Computed values

1. cubic Laves phase HfNi₂(100) slab: DFT (r2SCAN) (remark: on (100), with the saddle 0.68 eV below the gas) barrier to splitting gaseous NH3 in r2SCAN 0.00 eV
2. orthorhombic Al₂GeO₅ (Cmcm): DFT (r2SCAN) shear modulus 108 GPa, Young's modulus 279 GPa
3. forsterite (Mg2SiO4) (Pnma): r2SCAN0 calculated band gap 8.1 eV [measured: optical gap 7.5 eV (forsterite, single crystal, onset of absorption, possibly excitonic, band gap may be higher, optical transmission)]
4. trigonal CdS₂O₆F₂ (cadmium fluorosulfate) (P3̄): r2SCAN+rVV10 volume 14 Å³ per atom
5. orthorhombic La₃AlGe (Fmmm): DFT (r2SCAN) density 5.99 g/cm³, energy above competing phases 44 meV/atom, cohesive energy 4.46 eV/atom, states at Fermi level 0.55 per eV per atom
6. Ca16FeSi7O32 (P1): DFT (r2SCAN) (remark: the magnetic order is undecided) largest atomic moment 2.76 μB, magnetisation 0.07 T, lead of parallel spins over the best other order 0.0 meV per magnetic atom
7. Y₂Si₃O₃N₄ melilite: an estimate of Ce³⁺'s light (r2SCAN+U ΔSCF and a learned potential's force constants, scaled to measurement) estimated energy of Ce³⁺'s 5d-4f emission 2.60 eV
8. Fe3Co2 (R-3m), (01-15) surface: DFT (r2SCAN) adsorption energy of O by r2SCAN -0.991 eV